Simulation summary

| formula | symmetry | system | theory | result |
|---|---|---|---|---|
| InBAs2 | R3m | - | PBEsol | E_form 0.3 eV per atom |
| CuPd | P4/mmm, no. 123 | with the lattice vectors of AuCu | mBEEF | DOS within ~0.2 eV of E_F 0.569 states/eV per atom; mean Fermi velocity ⟨v_F⟩ 5.504 10⁵ m/s |